Simulation summary

formula & space group & method & result \\
\hline
rhombohedral AuInNF & No. 160 & PBE+D3(BJ) & DOS near EF (about ±0.2 eV) 0.335 states/eV per atom; Fermi velocity averaged over the Fermi surface 1.850 10⁵ m/s \\
tetragonal LaCu₂Si₂ & No. 139 & DFT-LDA & DOS near EF (about ±0.2 eV) 0.280 states/eV per atom \\